- hydrogen loss from adsorbed CH3OH (CH3OH* → CH3O* + H*) on the Rh(111) slab carrying 1.9 preadsorbed C5H4Me groups per nm², 1.57 nm² surface supercell: harmonic transition-state theory on RPBE//rev-vdW-DF2 log10 of the forward rate constant in s⁻¹ (200 °C) 3.6, log10 of the forward rate constant in s⁻¹ (300 °C) 4.9, log10 of the forward rate constant in s⁻¹ (400 °C) 5.9, log10 of the backward rate constant in s⁻¹ (300 °C, per site at unit coverages) 7.6
- Ru(C2H5)Cl3* dissociation into RuCl3* and C2H5* on the Al/Ru-terminated RuAl(110) surface: harmonic transition-state theory on r²SCAN+rVV10//rev-vdW-DF2 (remark: the same calculation in rev-vdW-DF2 missed its lab check on barriers; the slab's lower magnetic state isn't used; further bonds break past the saddle) log10 of the forward rate constant in s⁻¹ (200 °C) 7.5, log10 of the forward rate constant in s⁻¹ (300 °C) 8.4, log10 of the forward rate constant in s⁻¹ (400 °C) 9.1, log10 of the backward rate constant in s⁻¹ (300 °C, per site at unit coverages) 10.3
- transfer of one oxygen atom from N2O* to the surface, leaving N2*, on Mo(110) initially covered with 2.3 Cp rings/nm², 1.75 nm² surface supercell: harmonic transition-state theory on optB88-vdW//rev-vdW-DF2 (remark: the same calculation in rev-vdW-DF2 missed its lab check on clean surfaces' barriers; an adsorbed state may be short-lived; it may split as it lands) log10 of the forward rate constant in s⁻¹ (200 °C) 13.0, log10 of the forward rate constant in s⁻¹ (300 °C) 13.1, log10 of the forward rate constant in s⁻¹ (400 °C) 13.1
- Ir(cyclo[CCH2CH2CHCHCH2CH2CH])(MeCp)(a) → Ir(MeCp)(a) + cyclo[CCH2CH2CHCHCH2CH2CH](a) on the Ir(111) facet: harmonic transition-state theory on RPBE//rev-vdW-DF2 (remark: an adsorbate's ring lies on the surface, and has nearly left its metal; only an estimate, as no saddle converged) log10 of the forward rate constant in s⁻¹ (200 °C) -1.9, log10 of the forward rate constant in s⁻¹ (300 °C) 0.9, log10 of the forward rate constant in s⁻¹ (400 °C) 2.9
- reaction Ru(chd)(CO)3* + O* → Ru(CO)3* + cyclo[CH(O)CH2CH2CHCHCH]* on Ru(10-15), chd: 1,3-cyclohexadiene: harmonic transition-state theory on rev-vdW-DF2 (remark: this method missed its lab check on barriers; the barrier may be far too high, as the path may not begin at the reactant's lowest pose; only an estimate, as no saddle converged) log10 of the forward rate constant in s⁻¹ (200 °C, per site at unit coverages) -16.7, log10 of the forward rate constant in s⁻¹ (300 °C, per site at unit coverages) -11.2, log10 of the forward rate constant in s⁻¹ (400 °C, per site at unit coverages) -7.4